Task: estimate the HSE06 ΔSCF on r2SCAN+rVV10 geometries result for an F atom (bonded to C, and to Hf of the surface) of intact adsorbed hexafluoroacetylacetone (enol) on hydroxylated monoclinic HfO₂ (001) facet with 7.6 μ-OH groups per nm² (coverage 0.95 per nm²) (remark: its lab check passed, but had no case like this; at best metastable, as a reacted form is lower).
Answer: core-level F 1s binding energy (from the vacuum level of the adsorbate-free surface, calibrated to one measured line) 693.61 eV